First-principles data

Crystal  Space group  Case  Functional  N(E) within ~0.2 eV of EF [states/eV per atom]
pyrite-type RhO2(110)  -  3.4 Å film  r²SCAN  0.382
CuSe2(0001)  P6_3/mmc, #194  9.7 Å film  LDA  1.038